Calculations on a Zn atom (bonded to 5 O at 1.94 to 2.39 Å) in non-crystalline InGaZnO4 formed by cooling at 3 kelvin per picosecond (pristine, quenched model 1) with LAK on r2SCAN geometries (remark: such values missed their lab check; a learned potential made the glass) yield a quadrupole coupling C_Q of ⁶⁷Zn of -19.4 MHz.